{"compound": "dielectric stack of 1.8 nm HfO2 over 0.7 nm SiO2 topped with TiC and containing 1 capping-plane aluminum and 2 oxygen-plane nitrogen atoms", "method": "PBE", "transistor threshold voltage VTH [V]": -0.0676, "WF_eff [eV]": 4.14, "ideal work of separation [J m-2]": 7.75}
{"compound": "WC gate on 2.3 nm of HfO2 over 0.7 nm of interfacial SiO2", "method": "LDA", "transistor threshold voltage VTH [V]": -0.00863, "log₁₀ of the gate current density Jg [A/cm²]": -4.67, "WF_eff [eV]": 4.20, "ideal work of separation [J m-2]": 2.50}
{"compound": "dielectric stack of 1.8 nm HfO2 over 0.7 nm SiO2 topped with TiN and containing 1 capping-plane titanium and 2 oxygen-plane nitrogen atoms", "method": "drift-diffusion with the PBEsol/HSE06 barrier", "transistor threshold voltage VTH [V]": -0.0456}